Within r²SCAN, sulfur substituting for antimony (site 3 of 3) in Ga7AsSb6 (space group Imm2) (1 of 12 replaced) (remark: doubtful) is found to have a substitutional energy of 0.04 eV. Within r²SCAN, Mo3W4 (001) (space group C2/m) (film 10.4 angstroms in thickness) is found to have a DOS near EF (about ±0.2 eV) of 0.797 states/eV per atom. A neutral iron interstitial in FeNaFr2Cl6 (space group Fm-3m) (supercell of 30 atoms) was studied in r²SCAN, where its largest displacement of a host atom equals 0.520 Å. Titanium substituting for zirconium in Cu4ZrMg3 (space group R-3m) (1 of 4 replaced) was studied in rev-vdW-DF2 (remark: doubtful: it includes the strain energy of another functional's geometry), where its substitutional energy equals 0.36 eV.